Simulation summary

trigonal BaCaRe2H18 (space group P-3m1) by GGA-PBE (remark: doubtful: the cell and its end members may not have kept one structure) → excess enthalpy over a mechanical mixture of P63/mmc CaReH9 and P63/mmc BaReH9 3.513 meV/atom